Calculated properties

formula; symmetry; theory; remark; result
Au2Pd3Mg; P-62m, #189; HSE06; -; theoretical band gap 0.00 eV
Sn6Mn6Ho; P6/mmm, #191; r2SCAN; metallic, and in good metals electrons carry most of the heat; "bulk over shear modulus 1.30; longitudinal sound speed 4.05 km/s; transverse sound speed 2.49 km/s; mean sound speed 2.75 km/s; Debye temperature 306 K; minimum lattice thermal conductivity 0.70 W/(m K)"
Sc3SbO7; Cmcm, #63; r2SCAN; -; "elastic constant (C11) 290 GPa; elastic constant (C12) 98.9 GPa; elastic constant (C13) 146 GPa; elastic constant (C22) 365 GPa; elastic constant (C23) 107 GPa; elastic constant (C33) 341 GPa"
SnGe4Te4Se; R3m, #160; r2SCAN+rVV10; -; "mean Bader basin volume (Sn) 24.7 Å³; mean Bader basin volume (Ge) 20.9 Å³; mean Bader basin volume (Te) 33.6 Å³; mean Bader basin volume (Se) 29.6 Å³"
CuZrGeP; P4/nmm, #129; r2SCAN; -; energy of formation -0.76 eV/atom
Co9V2Ti; P4/mmm, #123; r2SCAN; -; net moment 0.54 μB/atom
Y8Ge3PTe4; R-3m, #166; r2SCAN+rVV10; -; "plasma frequency 2.72 eV; rms Fermi velocity 6.71 ×10⁵ m/s; resistivity times mean free path 45.0 ×10⁻¹⁶ Ω m²; lowest plasma frequency 2.51 eV; highest plasma frequency 2.82 eV; resistivity times mean free path along best axis 42.4 ×10⁻¹⁶ Ω m²"
Y5P4O; I4, #79; r2SCAN; -; states at the Fermi level 0.19 per eV per atom